Calculated properties

Calculations on zinc blende Zn0.67Mg0.33O with Sc on 8.33% of the cation sites and compensating vacancies on 4.17% of the cation sites (stress-free, one quasi-random Zn26Mg16Sc4O48 cell) with r2SCAN+rVV10 (remark: not checked against measurements) yield a lattice constant a of 4.571 Å.

With DFT-LDA, we obtain for layered hexagonal phase of ZnO with a calcium cation fraction of 8.33%, constrained to stay flat (clamped to the wurtzite phase's (0001) plane at -1% biaxial strain, one quasi-random Zn44Ca4O48 cell) (remark: not checked against measurements) a lattice constant a of 3.198 Å and a lattice constant c of 4.859 Å.

Calculations on Ruddlesden-Popper Sr5Ti4O13 with 2 Sr replaced by Ba per 2 formula units (lowest arrangement found, stress-free, space group Aea2, the ideal Ruddlesden-Popper cell's axes a ≤ b) with DFT-LDA (remark: not checked against measurements) yield a lattice constant a of 3.873 Å, a lattice constant b of 3.873 Å, a lattice constant c of 35.628 Å, a volume per formula unit of 267.21 Å³ and a mean bond angle at the anions that join octahedra of 177.6 degrees.

Calculations on layered hexagonal (held flat) AlN with Ti on 8.33% of the cation sites and C on 8.33% of the anion sites (stress-free, one quasi-random Al44Ti4C4N44 cell) with DFT-LDA (remark: not checked against measurements) yield a lattice constant a of 3.301 Å and a lattice constant c of 4.131 Å.

With DFT (PBEsol), we obtain for a rutile TiO2 supercell (8 formula units) containing 1 oxygen vacancy and 2 La substituting for Ti (lowest arrangement found, (101) film clamped to the lattice of MoO2, space group P1, the ideal rutile cell's axes) (remark: not checked against measurements; the rutile cell is probably only metastable; the rutile cell is partly reconstructed; for one orientation of the dopants; the film keeps a shear from its dopants' order) a lattice constant a of 4.963 Å, a lattice constant b of 4.888 Å and a lattice constant c of 3.150 Å.